Cl1 Eu1 H1 O1 (R3m) was studied in r2SCAN+rVV10, where its formation enthalpy equals -2.33 eV/atom.
Within PBE, FeZn2 (P4/mmm) is found to have a total magnetic moment per atom of 0.00 μ_B/atom.
tetraphosphorus pentasulfide (P4S5) (P2_1/m) was studied in HSE06, where its calculated VBM–CBM gap equals 3.17 eV.
Within r2SCAN+rVV10, cesium sodium chromium phosphide (Cs2NaCrP2) (Ibam) is found to have a mean atomic volume of 28.3 Å^3/atom.